DFT results

## HfO2 [Pca21], F on O's site next to La on Hf's site, charge -1, spin 1/2, on the O site with 3 Hf at a mean 2.10 Å, about C1 symmetry, nucleus: Hf with 7 O at 2.03 to 2.26 Å, 5.74 Å from the atom with the most spin
r2SCAN on HSE06 geometries results
remark: hardly checked against measurements for such a metal; this charge is never the stable one; the electron may be partly the host's own; the orbital term is left out, and may be large; the isotropic part lacks core polarization
¹⁷⁷Hf Fermi contact hyperfine interaction: 14.6 MHz
axial part (A∥ − A_iso)/2 of the ¹⁷⁷Hf hyperfine tensor: 0.38 MHz